First-principles data

Crystal	System	Theory	Remark	Cu 2p3/2 binding energy (referenced to the Fermi level, calibrated to one measured line) [eV]	Cu 2p3/2 BE shift from the substrate signal [eV]	ΔBE_initial(Cu 2p3/2) vs. substrate peak [eV]	Cu 2p3/2 core-level shift from the substrate line (final-state part only) [eV]
adsorbate-free Cu (100) facet	surface Cu atom (bonded to 8 Cu, and to 2 O of the adsorbate; level with the adsorbate-free surface's top heavy atom) beside reacted H2O2 (split into 2 × OH (on Cu)), coverage 0.99 per nm²	r2SCAN ΔSCF on r2SCAN+rVV10 geometries	other products may be lower	932.30	-0.50	-0.80	0.30